DFT results

- SrZnF4(001)/Bi2S3(100) stack: r²SCAN+rVV10 W_sep 0.363 J/m2, shortest distance across the interface 2.57 angstrom, interface dipole (ID) 0.284 eV
- Sr3V2O8(01-12)/CdZnTe2(100) [zincblende (110)] stack: r²SCAN+rVV10 W_sep 0.496 J/m2, shortest distance across the interface 1.94 angstrom, interface dipole (ID) -0.988 eV
- Yb(111)/Au(111) stack: r²SCAN+rVV10 W_sep 3.00 J/m2, shortest distance across the interface 2.74 angstrom, contact potential difference Φ(Yb) − Φ(Au) -2.48 eV
- Ag(111)/WB2(10-12) stack: r²SCAN+rVV10 W_sep 2.33 J/m2, shortest distance across the interface 2.24 angstrom, contact potential difference Φ(Ag) − Φ(WB2) -0.307 eV
- N-ended tungsten carbide-structured TaN(10−12)–Sb(0001) interface: r²SCAN+rVV10 W_sep 0.560 J/m2, work of adhesion (capped at twice the metal surface energy) 0.559 J/m2, vertical distance across the interface 2.03 angstrom
- hexagonal La(0001)/Ir2Si(001) stack: r²SCAN+rVV10 W_sep 3.91 J/m2, shortest distance across the interface 2.69 angstrom, contact potential difference Φ(La) − Φ(Ir2Si) -1.69 eV
- Fm-3m Au(110) on Pnma Sr2Si(010), fit 2: r²SCAN+rVV10 (remark: this method failed a lab check: work of separation) W_sep 2.53 J/m2
- P42/mnm Bi2MgO6(110) on Fm-3m Na2Se(110): r²SCAN+rVV10 W_sep 1.56 J/m2, shortest distance across the interface 2.18 angstrom, interface dipole (ID) 2.34 eV
- PtSi(101)/HoMg(110) stack: r²SCAN+rVV10 W_sep 3.49 J/m2, shortest distance across the interface 2.63 angstrom, contact potential difference Φ(PtSi) − Φ(HoMg) 1.28 eV
- NaYS2(10-14)/TaON(111) stack: r²SCAN+rVV10 W_sep 0.792 J/m2, shortest distance across the interface 2.26 angstrom, interface dipole (ID) -0.655 eV
- Fm-3m Fe3Si(111) on P-3m1 La2O2Se(0001): r²SCAN+rVV10 (remark: this method failed a lab check: work of separation) W_sep 2.51 J/m2
- P63/mmc BN(0001) on F-43m CdSe(110): r²SCAN+rVV10 W_sep 0.230 J/m2, shortest distance across the interface 3.41 angstrom, interface dipole (ID) -0.219 eV
- P63/mcm Y5Si3(0001) on P63/mmc Mg(0001): r²SCAN+rVV10 W_sep 1.52 J/m2, shortest distance across the interface 2.97 angstrom, contact potential difference Φ(Y5Si3) − Φ(Mg) -1.40 eV
- TeO2(101)/FeSe2(010) stack: r²SCAN+rVV10 W_sep 0.393 J/m2, shortest distance across the interface 2.83 angstrom, interface dipole (ID) -0.223 eV
- I41/amd WB(001) on R3m InGaZnO4(11-20): r²SCAN+rVV10 (remark: this method failed a lab check: work of separation) W_sep 1.96 J/m2
- FeAl6(100)/TiAlN2(110) [rock salt (100)] stack: r²SCAN+rVV10 W_sep 1.49 J/m2, shortest distance across the interface 1.98 angstrom, contact potential difference Φ(FeAl6) − Φ(TiAlN2) 1.46 eV
- Imm2 Cu2SnTe3(010) on Cmcm CaSO4(100): r²SCAN+rVV10 (remark: this method failed a lab check: work of separation) W_sep 0.298 J/m2
- Sn(101)/Nb3Sn(110) stack: r²SCAN+rVV10 W_sep 3.50 J/m2, shortest distance across the interface 2.77 angstrom, contact potential difference Φ(Sn) − Φ(Nb3Sn) 0.469 eV
- PrPt2(111)/Mo2GaC(0001) stack: r²SCAN+rVV10 W_sep 3.65 J/m2, shortest distance across the interface 2.57 angstrom, contact potential difference Φ(PrPt2) − Φ(Mo2GaC) -0.532 eV
- TaN-ended Ta2N(10−11)–Au(001) interface: r²SCAN+rVV10 W_sep 2.57 J/m2, work of adhesion (capped at twice the metal surface energy) 2.57 J/m2, angle of contact 32.0 °, vertical distance across the interface 1.83 angstrom
- KErTe2(10-14)/CuGaSe2(110) stack: r²SCAN+rVV10 W_sep 0.389 J/m2, shortest distance across the interface 2.59 angstrom, interface dipole (ID) -0.392 eV
- Mg3Nb6O11(01-12)/BaSnO3(110) stack: r²SCAN+rVV10 W_sep 2.92 J/m2, shortest distance across the interface 1.90 angstrom, interface dipole (ID) -0.953 eV
- F-43m BAs(110) on Fm-3m KCl(100): r²SCAN+rVV10 W_sep 0.186 J/m2, shortest distance across the interface 3.51 angstrom, interface dipole (ID) 0.248 eV
- Pt(111)/GdNbO4(110) stack: r²SCAN+rVV10 (remark: this method failed a lab check: work of separation) W_sep 1.18 J/m2